Computed values

ωB97M-V//r²SCAN+rVV10 predicts that the reaction O-[C6H15Si]* + HfCp(NMe2)3 → O-Hf(C5H5)(NMe2)2* + [C6H15Si]NMe2 (HfCp(NMe2)3 = (cyclopentadienyl)tris(dimethylamido)hafnium) at a full inhibitor layer of butyl(dimethylamino)dimethylsilane (bound by SiMe2(nBu)(NMe2) + H* → SiC6H15* + C2H7N; 2.1 per nm²), less one molecule per cell, on amorphous SiO2 with 4.1 OH/nm² (in-plane cell area 1.45 nm²) (remark: not checked against measurements; from a constrained structure, not a true saddle; one patch of a glass that a learned potential made; the slab has a lower form) has a transition-state energy (relative to the separated reactants) of 0.52 eV and an activation barrier (from the adsorbed state) of 1.60 eV.
r²SCAN+rVV10 predicts that the reaction N-H* + MoCl5 → N-MoCl4* + HCl at a full inhibitor layer of benzotriazole (bound by benzotriazole + NH2* → C6H4N3* + NH3; 3.4 per nm²) on a-Si3N4 with 4.3 NH2/nm² and 4.3 NH/nm² (in-plane cell area 1.16 nm²) (remark: not checked against measurements; a higher saddle may lie on the way; an unconfirmed saddle; its edge-sharing tetrahedra may be unusually reactive; one patch of a glass that a learned potential made; the slab has a lower form) has a transition-state energy (relative to the separated reactants) of 1.87 eV, an activation barrier (from the adsorbed state) of 2.58 eV and a shift of the transition-state energy by the inhibitor (inhibited less uninhibited surface, each at its best site) of 2.86 eV.
optB88-vdW//r²SCAN+rVV10 gives the reaction [C6H15O3Si]* + Ru(EtCp)2 → EtCp* + [C6H15O3Si]Ru(EtCp)* (Ru(EtCp)2 = bis(ethylcyclopentadienyl)ruthenium) at a full inhibitor layer of trimethoxy(propyl)silane (bound by Si(nPr)(OMe)3 → SiC6H15O3* + ½ H2; 1.9 per nm²) on bare ruthenium(0001) (in-plane cell area 1.57 nm²) (remark: not checked against measurements; a higher saddle may lie on the way) a transition-state energy (relative to the separated reactants) of 2.98 eV and an activation barrier (from the adsorbed state) of 4.06 eV.